First-principles data

## cubic cadmium(II) telluride, defect pair of Ag at the Cd position and the Te vacancy, charge +1, atom: Ag with 3 Te at 2.71 Å, part of the defect
PBEsol ΔSCF on r2SCAN geometries results
remark: such values missed their lab check, which had only other elements
Ag 3d binding energy minus that of silver substituting for cadmium in charge state -1: 0.74 eV

## m-hafnium dioxide, defect pair of Si at the Hf position and Li in an interstitial position, charge 0, spin 1/2, about C1 symmetry, nucleus: Hf with 7 O at 2.04 to 2.24 Å, 3.37 Å from the atom with the most spin
DD-PBE0 on HSE06 geometries results
remark: this charge is never the stable one; the isotropic part lacks core polarization
isotropic hyperfine coupling constant of ¹⁷⁷Hf: 13.2 MHz
¹⁷⁷Hf dipolar HFC A_dip (A∥ = A_iso + 2A_dip): 0.98 MHz

## hydrogen transfer to the surface (SiH₃CH₃* → SiH₂CH₃* + H*) on Si-terminated Mo₃Si(110) with an initial Si adatom density of 8.9 nm⁻², surface cell area 1.35 nm²
r2SCAN+rVV10//rev-vdW-DF2 results
remark: the same calculation in rev-vdW-DF2 missed its lab check on clean surfaces' barriers; the barrier may be too low, as DFT didn't follow the whole path; it binds differently on the clean surface
change in transition-state energy from the clean surface, with both energies relative to the gas: 1.26 eV

## reaction Cu(hfac)(vtms)(g) + [Al(N(CH3)2)3]2(g) → CuAl(s) + Al(N(CH3)2)2(hfac)(g) + vtms(g) + 2 HN(CH3)2(g) + 2 CH3NCH2(g), hfac: hexafluoroacetylacetonate, vtms: vinyltrimethylsilane, SiC5H12
ωB97M-V with measured sublimation enthalpies and rev-vdW-DF2's formation energy of the solid results
remark: this method missed its lab check
ΔH_298K for the reaction: 3.23 eV

## acid hydrolysis of the Ti–O bond in the TiO₂ cluster model Ti(OH)₃-OTi(OH)₃ by aqueous H₃O⁺, hydrolysis, 1 extra explicit water, 1 M etchant
PBE0-D3(BJ)/SMD//B3LYP-D4 results
remark: this method missed its lab check; the change with temperature is unreliable; the metal has fewer neighbors than in many solids, so may react far more easily than its film; the metal may hold too few waters; with so few waters the barrier may be far off; ωB97M-V's barriers on metals are below measured ones; forms with a further bridge, which can be much lower, were left out
log10 of the Eyring rate constant per bond (s⁻¹) at 80 °C and 1 M etchant: 5.1
log10 of the Eyring rate constant per bond (s⁻¹) at 160 °C and 1 M etchant: 5.7

## unpassivated (110) face of rutile-structured SnO₂, ordered monolayer of the carboxylic acid C7H5F9O2 (R-COOH → RCOO* + H*, R = 1H,1H,2H,2H-perfluorohexyl, H* on a surface anion), coverage 3.11 molecules nm⁻², 2 per surface cell
optB88-vdW on rev-vdW-DF2 geometries results
remark: not checked against measurements; sensitive to the slab's thickness
monolayer formation energy per molecule from the uncoated substrate and the vapor (negative values favorable): -3.07 eV

## amorphous Ga-Zn oxide (Ga:Zn = 1:2), Zn atom (bonded to 4 O at 1.92 to 2.05 Å), defect-free, quenched sample 3
LAK on r2SCAN geometries results
remark: such values missed their lab check; a learned potential made the glass
⁶⁷Zn C_Q: 24.8 MHz

## (0001)-oriented wurtzite AlN between short-circuited (110)-oriented RuAl electrodes, 8 cation planes thick, CsCl-type RuAl strained to fit the film, abrupt single-domain model, polarized from bottom to top, with one N moved from the film's outermost layer into the electrode at the bottom interface, one per 83 Å², neutral cell, planes counted from the interface that the polarization points away from
r2SCAN+rVV10 results
remark: not checked against measurements; the electrode is strained by up to 6.2%
LDOS at E_F (cation plane 1): 0.013 per eV per cation
LDOS at E_F (cation plane 2): 0.00093 per eV per cation
LDOS at E_F (cation plane 3): 9.7e-05 per eV per cation
LDOS at E_F (cation plane 4): 1.7e-05 per eV per cation
LDOS at E_F (cation plane 5): 6.3e-05 per eV per cation
LDOS at E_F (cation plane 6): 0.00050 per eV per cation

## amorphous indium-zinc oxide (5:1 In:Zn), O atom (bonded to 4 In; 2.69 Å from the defect) at interstitial H (charge -1; as H on metal; nearest metals In at 1.8 Å, In at 1.9 Å, In at 3.0 Å, In at 3.5 Å and Zn at 3.6 Å)
r2SCAN results
remark: such values missed their lab check; a learned potential made the glass; usually not the lowest form at this charge
¹⁷O quadrupole coupling constant (C_Q): -1.76 MHz
quadrupolar asymmetry: 0.32

## ZrSi2 (space group Cmcm), C migration by the interstitial mechanism
RPBE on rescaled r2SCAN geometries results
remark: not checked against measurements; one hop wasn't confirmed by a DFT saddle, so a barrier may be higher
classical migration barrier in the [001] direction (no zero-point correction): 1.13 eV
E_m along [001] (incl. r2SCAN ZPE): 1.09 eV

## aqueous [Sn(H3SiO4)(OH)4(H2O)]⁻, octahedral, singlet, ligand bound by 1 O, protonated at O ×3; ligand, in any protonation state: silicate
ωB97M-V/SMD//B3LYP-D4 with no outer waters results
net atomic charge of tin from intrinsic atomic orbitals: 1.94 e
intrinsic atomic orbital (IAO) charge of the H₃SiO₄ ligand: -0.81 e
aqua ligand charge (IAO): 0.16 e
IAO charge per coordinated OH group (avg.): -0.57 e
net atomic charge of the most positive H from IAO population analysis: 0.434 e

## reaction Ru(chd)(CO)3* → Ru(chd)(CO)2* + CO* on Ru(10-15) precovered with 5.9 O per nm², 1.69 nm² cell, chd: 1,3-cyclohexadiene
harmonic transition-state theory on optB88-vdW//rev-vdW-DF2 results
remark: the same calculation in rev-vdW-DF2 missed its lab check on clean surfaces' barriers; the layer rearranges into a higher form than its reference, and a lower one may exist; the search may have missed a lower arrangement of the layer; may be too fast, as any rise to the separated fragments isn't counted
log10 of the reactive sticking probability at 300 °C, assuming no blocking by the layer: 0.0

## Ge dangling bond (backed by three O) with added NH2 near the interface of GeO2 on Ge(001), at a depth of 3.6 Å in amorphous GeO₂ from interface 2
HISS results
remark: one site in one model; the site was built around H, so may be tight; a lower structure may be missing; not checked against measurements
E_bind (> 0 for bound) with respect to free NH₂•, E_F at VBM(Ge): 3.62 eV
energy to remove the bound NH₂ as a free radical, with E_F at the CBM of Ge: 3.71 eV

## ZnO (space group P63mc), As on O's site at the threading mixed (a+c) dislocation, Burgers vector 1/3⟨11-23⟩, line along [0001], glide plane (1-100), lowest core structure found, one defect per 10.4 Å of line
r2SCAN results
nearest-neighbour distance of As in the bulk, charge state +1: 2.39 angstrom
q_Löwdin(As), bulk, defect charge +1: -0.88 e
Hirshfeld μ(As), bulk site, charge state +1: 0.87 μ_B

## cubic rhodium aluminide (space group No. 221), Co at the Rh position, chemical potentials bounded by the elemental phases or spontaneous vacancy formation, competing compounds not considered
optB86b-vdW on r2SCAN geometries results
remark: not checked against measurements
solution energy of Co under Rh-rich conditions, relative to bulk Co: 0.99 eV
solution energy of Co under Al-rich conditions, relative to bulk Co: -0.74 eV

## 4H-SiC(000-1), with one H on each top C atom, after replacing 12.2 H per nm² by Br, 0.98 nm² cell
r2SCAN+rVV10 results
remark: a rebuilt layer, which a real surface needn't reach; on the hexagonally stacked one of this polytype's two terraces; this method missed its lab check on level shifts
highest occupied state of the slab's upper half relative to the vacuum level: -4.08 eV
LUMO level of the upper half of the slab relative to vacuum: -3.51 eV

## Pd at the Σ13 (510)[001] symmetric tilt grain boundary in fcc Cu, one solute atom per 0.98 nm²
r2SCAN results
remark: not checked against measurements
surface segregation energy from a substitutional site in bulk Cu, solute at its most stable site on either fracture surface (negative if bound): -0.15 eV

## the reactant complex of the gas-phase protolysis Nb((CH3)3CN)(N(CH3)2)3 + CH3OH → Nb((CH3)3CN)(N(CH3)2)2(CH3O) + HN(CH3)2, singlet
ωB97X-D3(BJ) results
H-N internuclear distance for the bond formed in going from reactants to products: 2.01 angstrom
Mayer bond order for the hydrogen–nitrogen bond established in the course of the reaction: 0.03

## amorphous indium-zinc oxide (1:1 In:Zn), Zn atom (bonded to 4 O at 1.99 to 2.05 Å), non-defective cell, melt-quench realization 7
r2SCAN with semicore states results
remark: such values missed their lab check; a learned potential made the glass
⁶⁷Zn C_Q: -17.4 MHz

## amorphous gallium-zinc oxide (2:1 Ga:Zn), O atom (bonded to 2 Ga and 1 Zn at 1.88 to 1.94 Å), non-defective cell, melt-quench realization 6
LAK on r2SCAN geometries results
remark: such values missed their lab check; a learned potential made the glass
¹⁷O quadrupole coupling constant (C_Q): 5.91 MHz

## amorphous In-Ga-Zn oxide (In:Ga:Zn = 1:3:6), O atom (bonded to 1 Ga and 2 Zn; 2.97 Å from the defect) at interstitial H (charge -1; as H on metal; nearest metals Zn at 1.7 Å, Ga at 1.9 Å, Zn at 2.1 Å, Ga at 2.4 Å and Zn at 2.9 Å)
r2SCAN results
remark: not checked against measurements; a learned potential made the glass; usually not the lowest form at this charge; without the cell's charged background, about 0.2 eV higher per unit of positive charge; with the core hole its sign may differ
initial-state contribution to the O 1s binding energy shift from the average over O atoms in the defect-free film: -0.39 eV
defect-induced initial-state shift in the O 1s binding energy of the same atom: -0.08 eV

## reaction Ir(C2H4)2(acac)* → Ir(C2H4)(acac)* + C2H4* on Ir(211) precovered with 4.4 Al per nm², 1.82 nm² cell, acac: acetylacetonate
harmonic transition-state theory on rev-vdW-DF2 results
remark: this method missed its lab check on clean surfaces' barriers; DFT didn't follow the whole path; may be too fast, as any rise to the separated fragments isn't counted
reactive sticking coefficient at 300 °C (log10): 0.0

## cubic perovskite strontium titanium oxide, Co at the Ti position
r2SCAN with HSE06 band edges results
remark: this method missed its lab check
highest stable charge q: 3 e

## cubic rhodium monosilicide (space group No. 198), decohesion between adjacent (100) planes, B20 prototype, cleavage between layers separated by 1.43 Å, symmetric mixed Rh/Si termination
r2SCAN results
traction at a rigid opening displacement of 0.15 Å: 15.5 GPa
traction at a rigid opening displacement of 0.3 Å: 22.8 GPa
traction at a rigid opening displacement of 0.45 Å: 25.1 GPa
traction at a rigid opening displacement of 0.6 Å: 24.5 GPa
traction at a rigid opening displacement of 0.8 Å: 21.4 GPa
traction at a rigid opening displacement of 1.05 Å: 16.5 GPa

## (101) surface of α-cristobalite SiO₂ with 4.9 Q³ silanols/nm², band of the bend of OH bonded to Si and Ta (mixed with the Si-O stretch of OH bonded to Si and Ta; motion of the slab's own bonds; one mode per cell) at the reacting site before the step Ta-O-H* + HfCl4 → Ta-O-HfCl3* + HCl (earlier: TaCl5 binds at O-H and loses Cl as HCl, then H2O replaces the grafted group's Cl with OH, releasing HCl (four times)), cell area 1.6 nm²
r2SCAN+rVV10 results
remark: not checked against measurements
I_IR per cell (E ⊥ surface): 0.0 km/mol

## transition state in the aqueous oxidation of the Si-Si bond of SiH-Si at a corner of a ten-atom cage cut from silicon and capped with H, as on a (111) face (a cluster model of silicon) by H2O2 with HF, 3 further explicit waters, etchant at 1 mol/L, its parts already together, one-step oxidation; at this point: 2 Si-O bonds form, Si-Si breaks, O-O breaks and 4 H transfers
B3LYP-D4/C-PCM results
interatomic distance r(Si-Si) for the bond to the departing group: 2.471 angstrom
magnitude of the imaginary wavenumber: 526 cm⁻¹
incipient Si–O bond length: 2.538 angstrom
angle between the forming bond and the leaving-group bond: 42 deg

## near-interface Si dangling bond with three O back-bonds at SiO₂/Si-strained Si₀.₇₅Ge₀.₂₅(001), 3.6 Å into the amorphous SiO2 from interface 2, total charge 0, reaction: Si• + H2O → Si-OH + H
r2SCAN + transition-state theory with a kT/h prefactor results
remark: one path at one site in one model; the bonds that change differ from those named; the released atom ends up bonded, not free; more than one step, with one saddle converged; not checked against measurements
log10 of the backward rate constant in s⁻¹, including ZPE correction, at 125 °C: -9.3
log10 of the backward rate constant in s⁻¹, including ZPE correction, at 400 °C: 0.0

## amorphous-phase GeS₂, reaction Ge-S + NH3 → Ge-NH2 + H-S of one molecule with one Ge-S bond, scission of a representative 2.23 Å bond, with 4 S around the attacked germanium and 2 Ge subtending 109° at the leaving sulfur
r2SCAN on r2SCAN+rVV10 geometries results
remark: barely checked against measurements; a learned potential made the glass; probably about 0.2 eV too low, to judge by coupled cluster on molecules; a higher saddle may lie on the way
energy of the transition state with respect to the separated reactants (free molecule and glass): 1.17 eV
transition-state energy above the molecule's lowest state beside the bond: 0.85 eV

## bixbyite In2O3 (space group Ia-3), interstitial N, net spin 1 μB at charge +4 and 0 μB at charge +3, in a metastable form at charge +3
HSE06 + one-dimensional multiphonon theory results
remark: the same atoms are lower as another defect; from an extrapolated curve; near or past the s-wave limit, so it only shows fast capture; such values missed their lab check badly, and real capture can be far faster
direct MPE electron capture cross section at room temperature (initial charge +4): 2.1e-13 cm²
direct MPE electron capture cross section at 150 K (initial charge +4): 2.7e-13 cm²
direct MPE electron capture cross section at 450 K (initial charge +4): 1.8e-13 cm²
C_n (300 K, direct multiphonon capture, defect charge q = +4 before capture): 5.3e-06 cm³/s
activation energy of the electron capture cross-section near 300 K, charge state +4: -0.01 eV

## the aqueous cleavage of the Ge-Ge bond of Ge(GeH3)2(OH)-GeH3 (a cluster model of germanium) by HF2⁻ with NH4⁺, 3 further explicit waters, etchant at 1 mol/L, its parts already together, direct path with no adduct
ωB97M-V/SMD//B3LYP-D4 results
remark: this method missed its lab check
ΔG_RC relative to isolated reactants (T = 25 °C): 18.2 kJ mol⁻¹
first-step activation free energy measured from the separated reactants (Ge–F formation with Ge–Ge scission and H transfer, 25 °C): 128.1 kJ mol⁻¹
intermediate free energy referenced to the free reactants (bond broken, entering group bonded to the centre, 25 °C): 118.9 kJ mol⁻¹
free energy at 25 °C of the second activated complex (2 hydrogen transfers) relative to the sum of the individual reactant free energies: 125.7 kJ mol⁻¹
product-complex free energy at 25 °C, referenced to the free reactants: 10.6 kJ mol⁻¹

## Si(110), with one H on each top Si atom, etch step (*Si)(*SiH)2SiF + HF(g) + H2O(g) → (*Si)(*SiH)SiF2 + *SiH2 + H2O(g) (HF breaking the Si-Si chain bond, with H2O as the proton's relay), 1.25 nm² cell
rev-vdW-DF2//r2SCAN+rVV10 results
remark: not checked against measurements
ΔE_ads of the co-adsorbed reactant pair (negative if favorable): -0.79 eV
net energy change from isolated reactants to isolated products: -0.27 eV
energy of reaction from infinitely separated reactants to surface-bound products prior to desorption: -0.46 eV
desorption energy E_des of the volatile product: 0.19 eV

## iodine transfer to the surface (MoI₄* → MoI₃* + I*) on tetragonal MoSi₂(112) with Si termination and an initial Si adatom density of 16.9 nm⁻², surface cell area 1.24 nm²
harmonic transition-state theory on rev-vdW-DF2 results
remark: this method missed its lab check on clean surfaces' barriers; the layer has a lower arrangement that the search missed; the surface itself rearranges; counts from the reactant's rearranged layer; may be too fast, as any rise to the separated fragments isn't counted
reactive sticking coefficient at 300 °C (log10): 0.0